Computed values

With r²SCAN, we obtain for the zirconium tungsten titanium carbide ZrWTi₂C₄ in #166 ((0001) in-plane biaxial strain of +1.5%) a N(E) within ~0.2 eV of EF of 0.265 states/eV per atom, a ΔE vs. the undeformed cell of 8.424 meV per atom and a mean in-plane stress (negative in compression) of 8.364 GPa.

With PET-OMAD-S (machine-learned potential), we obtain for Sn₃STe₂ in #156 (P3m1 atomic arrangement with 17% mixed pairs) a cell volume per atom of 28.3 A^3/atom.

Calculations on KCo₂Hg₉ intermetallic in #191 with GGA-PBEsol (remark: doubtful: it relaxed to a cell whose proportions differ from the given one's by over 8%) yield a magnetic moment per atom of 0.17 μB per atom.

With WC, we obtain for HgPbSeTe in #156 a cell volume per atom of 35.4 A^3/atom.